Computed values

[PBEsol] AlCo in Pm3̄m, No. 221, substrate-free layer, 1.8 nm thick, parallel to the (110) plane, 9 atomic layers thick, [11̄0] transport direction, T = 300 K (remark: not checked against measurements): ballistic conductance per unit width at E − EF = -0.2 eV = 10.8 G₀/nm, ballistic conductance per unit width at E − EF = -0.1 eV = 9.01 G₀/nm, ballistic conductance per unit width at E − EF = +0.1 eV = 9.69 G₀/nm, ballistic conductance per unit width at E − EF = +0.2 eV = 12.8 G₀/nm
[r2SCAN with semicore states] non-crystalline In–Ga–Zn oxide with [In]:[Ga]:[Zn] = 2:1:1, O atom (bonded to 2 In and 2 Ga at 1.88 to 2.51 Å), pristine, quenched model 4 (remark: such values missed their lab check; a learned potential made the glass; the sign means little, as η is near 1): ¹⁷O quadrupole coupling C_Q (eQV_zz/h) = 2.72 MHz
[PBE0-D3(BJ)//ωB97X-D3(BJ)] gaseous IrF2Cl2⁺, singlet, cation of: dichlorodifluoroiridium (remark: a ground state's spin is unsure): triplet energy relative to the singlet (without ZPE) = -0.04 eV, singlet → quintet electronic energy change ΔE = 0.15 eV
[a collision-limit estimate on r2SCAN-D4//PBE0-D3(BJ)] gas-phase reaction Sn(nBu)Cl3 → SnCl3 + nBu (remark: not checked against measurements): log10 of the upper-bound first-order rate constant (s⁻¹) in the high-pressure limit at 200 °C = -7.3, log10 of the upper-bound first-order rate constant (s⁻¹) in the high-pressure limit at 300 °C = -2.5, log10 of the upper-bound first-order rate constant (s⁻¹) in the high-pressure limit at 400 °C = 0.9
[rev-vdW-DF2 on r2SCAN+rVV10 geometries] a-Al₂SiO₅, reaction Al-O + HF → Al-F + H-O of one molecule with one Al-O bond, bond selected as typical, Al–O distance 1.75 Å, first shell of 4 O for the attacked Al and 3 Al for the leaving O, Al–O–Al angles involving the bond 93°, 146° (remark: the same calculation in r2SCAN+rVV10 missed its lab check on reaction energies; a learned potential made the glass; other bonds change too; the search is unsure in glasses with a metal): energy of reaction from the separated gas molecule and glass, negative when energetically favored = -0.34 eV
[ωB97M-V//PBE0-D3(BJ)] the gas-phase reaction InMe2Cl + HF → InMe2F + HCl (remark: not checked against measurements): enthalpy change of the reaction at 298 K = 47.1 kJ mol⁻¹, reaction Gibbs free energy at 298 K and 1 bar = 45 kJ mol⁻¹, reaction Gibbs free energy at 500 K and 1 bar = 43 kJ mol⁻¹, reaction Gibbs free energy at 700 K and 1 bar = 42 kJ mol⁻¹
[r2SCAN-D4//ωB97X-D3(BJ)] bimolecular gas-phase abstraction step H + Si(OCH₃)₄ → Si(OCH₂)(OCH₃)₃ + H₂: ΔH of reaction at 298 K = -43.0 kJ mol⁻¹
[r2SCAN] Cl incorporated on an interfacial Al lattice site in a commensurate RuAl(110)/Ti(0001) heterostructure, solute coverage 1 atom per 1.26 nm², 10:18 coincidence cell, 5.3° rotation, Ti strained -2.2% and -4.2% (remark: this method missed its lab check; an idealized interface, with no sites tried inside the Ti; the conductor would break within itself first): Δ(2γ_int) per solute atom in the Rice-Wang model, solute on the Ti fracture surface (negative = embrittling) = -3.68 eV, change in work of separation per unit area (solute on the Ti fracture surface) = -0.47 J/m^2